Zr4N (Cmce), (110) surface, 8.4 Å film | r²SCAN | computed energy gap 0.00 eV
(110) tetragonal NaH3ZnO3 surface (P4_2bc), 7.6 Å film | PBEsol+D3(BJ) | computed energy gap 3.14 eV
Cs4ZnAs2 (R-3m) | vdW-DF3-opt1 | computed energy gap 0.49 eV
orthorhombic TaWMo (Fmm2) | PBEsol | computed energy gap 0.00 eV